First-principles data

formula	system	method	remark	result
cyclo[CH(O)CH2CHCHCHCH]* + O* → cyclo[CCHCH2CH(O)CHCH]* + OH* on Ru(10-15)	-	harmonic transition-state theory on rev-vdW-DF2	this method missed its lab check on barriers	log10 of the forward rate constant in s⁻¹ (200 °C, per site at unit coverages) 0.4; log10 of the forward rate constant in s⁻¹ (300 °C, per site at unit coverages) 2.6; log10 of the forward rate constant in s⁻¹ (400 °C, per site at unit coverages) 4.1; log10 of the backward rate constant in s⁻¹ (300 °C, per site at unit coverages) 6.0
the reaction Zn(Me-amd)* → Zn* + Me-amd* on Ir(111)	Me-amd: N,N'-dimethylacetamidinate	harmonic transition-state theory on rev-vdW-DF2	this method missed its lab check on barriers; no saddle was found on the path	log10 of the forward rate constant in s⁻¹ (200 °C) 13.0; log10 of the forward rate constant in s⁻¹ (300 °C) 13.1; log10 of the forward rate constant in s⁻¹ (400 °C) 13.1; log10 of the backward rate constant in s⁻¹ (300 °C, per site at unit coverages) 9.7
the reaction MoCl2* → MoCl* + Cl* on Mo(321)	-	harmonic transition-state theory on rev-vdW-DF2	this method missed its lab check on barriers	log10 of the forward rate constant in s⁻¹ (200 °C) 11.2; log10 of the forward rate constant in s⁻¹ (300 °C) 11.5; log10 of the forward rate constant in s⁻¹ (400 °C) 11.7; log10 of the backward rate constant in s⁻¹ (300 °C, per site at unit coverages) 8.3
reaction Rh(C2H4)2(acac)* + O* → Rh(CH3C(O)CHC(CH2)O)(C2H4)2* + OH* on Rh(111)	acac: acetylacetonate	harmonic transition-state theory on optB88-vdW//rev-vdW-DF2	the same calculation in rev-vdW-DF2 missed its lab check on barriers	log10 of the forward rate constant in s⁻¹ (200 °C, per site at unit coverages) 3.0; log10 of the forward rate constant in s⁻¹ (300 °C, per site at unit coverages) 4.7; log10 of the forward rate constant in s⁻¹ (400 °C, per site at unit coverages) 6.0; log10 of the backward rate constant in s⁻¹ (300 °C, per site at unit coverages) 3.6
CH3CH2CH2CH2* → CH3CH2CH2CH* + H* on C49 TiSi2(021) (Si-terminated, a < c < b setting)	-	harmonic transition-state theory on RPBE//rev-vdW-DF2	-	log10 of the forward rate constant in s⁻¹ (200 °C) 4.9; log10 of the forward rate constant in s⁻¹ (300 °C) 6.3; log10 of the forward rate constant in s⁻¹ (400 °C) 7.4; log10 of the backward rate constant in s⁻¹ (300 °C, per site at unit coverages) 9.4